First-principles data

formula & space group & experiment & theory & result \\
\hline
Mg$_{2}$CdTe$_{3}$ & Cc, no. 9 & - & r2SCAN+rVV10 & calculated density 4.46 g cm⁻³; energy above the lowest-energy combination of other phases 2 meV atom⁻¹; E$_{coh}$ per atom 2.94 eV/atom \\
hematite (ferric oxide) & - & density 5.2 g/cm³ (haematite) & r2SCAN+U+rVV10 & calculated density 5.27 g cm⁻³ \\
neodymium oxide (Nd$_{2}$O$_{3}$) & R-3c, no. 167 & Nd2O3 (P-3m1): density 7.2 g/cm³ & r2SCAN meta-GGA & calculated density 6.69 g cm⁻³; energy above the lowest-energy combination of other phases 48 meV atom⁻¹ \\
Na$_{2}$CuSb & P6$_{3}$/mmc, no. 194 & - & rev-vdW-DF2 & calculated density 4.12 g cm⁻³; energy above the lowest-energy combination of other phases 57 meV atom⁻¹; N(E$_{F}$) 0.02 per eV per atom \\
Ba7Ta8O24 & Pm-3m & - & r2SCAN meta-GGA & calculated density 8.61 g cm⁻³; E$_{coh}$ per atom 6.93 eV/atom; N(E$_{F}$) 0.22 per eV per atom \\
Si2O(BO3)2 & Pnn2 & - & r2SCAN+rVV10 & calculated density 2.34 g cm⁻³; E$_{coh}$ per atom 6.58 eV/atom \\
NiIr$_{11}$PtCdSn$_{12}$Bi$_{2}$ & R3m, no. 160 & - & r2SCAN meta-GGA & calculated density 12.66 g cm⁻³; energy above the lowest-energy combination of other phases 31 meV atom⁻¹; E$_{coh}$ per atom 4.99 eV/atom; N(E$_{F}$) 0.39 per eV per atom \\
SrAgCuSiTe$_{4}$ & I-4, no. 82 & - & r2SCAN meta-GGA & calculated density 5.50 g cm⁻³; energy above the lowest-energy combination of other phases 62 meV atom⁻¹; E$_{coh}$ per atom 3.33 eV/atom \\
Zr$_{3}$Pd$_{6}$In & P4/mmm, no. 123 & - & r2SCAN meta-GGA & calculated density 9.71 g cm⁻³; E$_{coh}$ per atom 5.15 eV/atom; N(E$_{F}$) 0.685 per eV per atom \\
CsRh4Pd6Zn4As4 & Cmmm & - & r2SCAN+rVV10 & calculated density 9.09 g cm⁻³; energy above the lowest-energy combination of other phases 85 meV atom⁻¹; E$_{coh}$ per atom 4.19 eV/atom; N(E$_{F}$) 0.21 per eV per atom \\
Lu$_{14}$Si$_{14}$O$_{47}$ & C2/m, no. 12 & - & r2SCAN meta-GGA & calculated density 6.24 g cm⁻³; energy above the lowest-energy combination of other phases 24 meV atom⁻¹; E$_{coh}$ per atom 6.85 eV/atom \\
zirconium(IV) nitride (Zr$_{3}$N$_{4}$) & Pnma, no. 62 & Zr3N4 (cubic (c-Zr3N4), I-43d): density 7.15 g/cm³ & r2SCAN meta-GGA & calculated density 6.62 g cm⁻³; E$_{coh}$ per atom 6.91 eV/atom \\